First-principles data

Crystal & Space group & Method & Result \\
\hline
K$_{3}$MnPu$_{2}$S$_{6}$ & C2/m, no. 12 & r2SCAN+rVV10 & magnitude of m$_{s}$(Mn) with SOC 4.43 μ_B; magnitude of m$_{s}$(Pu) with SOC 4.23 μ_B; net spin moment with SOC 13.69 μB per formula unit \\
Hg$_{2}$ReF$_{6}$ & P$\bar{3}$1m, no. 162 & r2SCAN+rVV10 & magnitude of m$_{s}$(Re) with SOC 0.76 μ_B \\
YbPdF$_{6}$ & R$\bar{3}$, no. 148 & r2SCAN meta-GGA & magnitude of m$_{s}$(Yb) with SOC 0.82 μ_B; magnitude of m$_{s}$(Pd) with SOC 0.60 μ_B; net spin moment with SOC 0.08 μB per formula unit \\
Cu$_{4}$MnTe$_{4}$ & I$\bar{4}$2m, no. 121 & r2SCAN meta-GGA & magnitude of m$_{s}$(Mn) with SOC 4.03 μ_B; net spin moment with SOC 3.67 μB per formula unit \\
CaPtSbO$_{6}$ & P$\bar{3}$1c, no. 163 & r2SCAN meta-GGA & magnitude of m$_{s}$(Pt) with SOC 0.21 μ_B; net spin moment with SOC 0.76 μB per formula unit \\
KAmAsS$_{4}$ & P2$_{1}$/m, no. 11 & r2SCAN+rVV10 & magnitude of m$_{s}$(Am) with SOC 6.17 μ_B \\
Tl$_{3}$Bi$_{2}$PuSe$_{6}$ & C2/m, no. 12 & r2SCAN+rVV10 & magnitude of m$_{s}$(Pu) with SOC 4.63 μ_B \\
VW$_{2}$Se$_{2}$S$_{4}$ & P3m1, no. 156 & r2SCAN+rVV10 & magnitude of m$_{s}$(V) with SOC 0.97 μ_B; net spin moment with SOC 1.00 μB per formula unit \\
Tl$_{2}$Ni(H$_{2}$P$_{2}$O$_{7}$)$_{2}$·2H$_{2}$O & P$\bar{1}$, no. 2 & r2SCAN+U+rVV10 & magnitude of m$_{s}$(Ni) with SOC 1.74 μ_B; net spin moment with SOC 2.00 μB per formula unit \\
KCa2PuO6 & R3 & r2SCAN+U & magnitude of m$_{s}$(Pu) with SOC 1.15 μ_B; net spin moment with SOC 0.97 μB per formula unit \\
Fe$_{4}$NiIr$_{2}$ & C2/c, no. 15 & r2SCAN meta-GGA & magnitude of m$_{s}$(Fe) with SOC 2.98 μ_B; magnitude of m$_{s}$(Ni) with SOC 0.88 μ_B; magnitude of m$_{s}$(Ir) with SOC 0.14 μ_B \\
HfFeP & Pnma, no. 62 & r2SCAN meta-GGA & magnitude of m$_{s}$(Fe) with SOC 2.13 μ_B \\
Rb$_{2}$KAcF$_{8}$ & I$\bar{4}$m2, no. 119 & r2SCAN meta-GGA & magnitude of m$_{s}$(F) with SOC 0.26 μ_B; net spin moment with SOC 2.00 μB per formula unit \\
BaRhSbF & P4/nmm, no. 129 & r2SCAN meta-GGA & magnitude of m$_{s}$(Rh) with SOC 0.34 μ_B; net spin moment with SOC 0.42 μB per formula unit \\
Fe$_{3}$RuIr$_{4}$ & Pmma, no. 51 & r2SCAN meta-GGA & magnitude of m$_{s}$(Ru) with SOC 0.19 μ_B \\
VPd5Pt5 & P1 & r2SCAN meta-GGA & magnitude of m$_{s}$(V) with SOC 1.20 μ_B; magnitude of m$_{s}$(Pt) with SOC 0.13 μ_B; net spin moment with SOC 0.31 μB per formula unit \\
Fe$_{3}$Ir & Pmmn, no. 59 & r2SCAN meta-GGA & magnitude of m$_{s}$(Fe) with SOC 2.85 μ_B \\
YPu$_{2}$I$_{6}$ & C2/m, no. 12 & r2SCAN+rVV10 & magnitude of m$_{s}$(Y) with SOC 0.18 μ_B; magnitude of m$_{s}$(Pu) with SOC 5.30 μ_B; net spin moment with SOC 12.57 μB per formula unit \\
RbOsOCl4 & C2/m & r2SCAN+rVV10 & magnitude of m$_{s}$(Os) with SOC 0.85 μ_B \\
K$_{4}$U$_{3}$PuO$_{12}$ & Im$\bar{3}$m, no. 229 & r2SCAN+U & magnitude of m$_{s}$(U) with SOC 0.86 μ_B; magnitude of m$_{s}$(Pu) with SOC 2.59 μ_B \\
FeCo$_{6}$Pt$_{12}$ & R$\bar{3}$, no. 148 & r2SCAN meta-GGA & magnitude of m$_{s}$(Fe) with SOC 3.41 μ_B; magnitude of m$_{s}$(Co) with SOC 2.21 μ_B; magnitude of m$_{s}$(Pt) with SOC 0.33 μ_B; net spin moment with SOC 19.55 μB per formula unit \\
K$_{2}$USbO$_{6}$ & Fm$\bar{3}$m, no. 225 & r2SCAN+U & magnitude of m$_{s}$(U) with SOC 0.83 μ_B \\
PbUTaS$_{6}$ & P$\bar{3}$1c, no. 163 & r2SCAN+rVV10 & magnitude of m$_{s}$(U) with SOC 1.08 μ_B \\
MnCoSn$_{4}$ & I422, no. 97 & r2SCAN meta-GGA & magnitude of m$_{s}$(Mn) with SOC 3.28 μ_B; magnitude of m$_{s}$(Co) with SOC 1.46 μ_B \\